First-principles data

Calculations on a (10-10)-oriented Ti₄AlBN₂ surface in P6₃/mmc, hexagonal with r2SCAN meta-GGA yield a work function Φ of 4.05 eV.
Calculations on a (111)-oriented Ca₂AgGa₇ surface in P-4m2, tetragonal with r2SCAN meta-GGA yield a work function Φ of 3.95 eV.
Calculations on a (112)-oriented CaCuAl₄ surface in Cmcm, orthorhombic with r2SCAN+rVV10 yield a work function Φ of 4.06 eV.
With r2SCAN+rVV10, we obtain for the (110) surface of B2 ScAl in Pm-3m a work function Φ of 3.81 eV.
Calculations on a (010)-oriented CrB-type ZrNi surface (treated as non-magnetic) with r2SCAN meta-GGA yield a work function Φ of 3.64 eV.
With r2SCAN meta-GGA, we obtain for the (10-11) surface of La2Al7 in P-3m1 a work function Φ of 4.11 eV.
With r2SCAN meta-GGA, we obtain for a (11-1)-oriented TaNb₂C₂ surface in C2/c, monoclinic a work function Φ of 3.60 eV.
Calculations on a (10-14)-oriented UZrC₂ surface in R-3m, rhombohedral with r2SCAN meta-GGA yield a work function Φ of 2.54 eV.